DFT results

r2SCAN+D3(BJ) run on COSe in R3m, lattice fixed to that of COS finished: B0 = 13 GPa
DFT (LDA) run on CsLiZnTe2 (cesium lithium zinc telluride) in I-4m2 finished: B0 = 31 GPa
SevenNet-l3i5 (machine-learned potential) run on CaTaNO2 in P4mm finished: B0 = 102 GPa
PET-OMat-S (machine-learned potential) run on Zr3Cr2C2N3 in I4mm finished: B0 = 211 GPa